Crystal & Symmetry & System & Theory & Remark & Result \\
\hline
gallium palladium telluride GaPd$_6$Te & P4/mmm, tetragonal & - & PBEsol & without LO-TO splitting & highest zone-center phonon 214 cm-1 \\
BaSn2Te3 & P-3m1 & +2.4% uniaxial strain along [0001] & PET-OMat-S (machine-learned potential) & - & volume 37.0 Å³/atom \\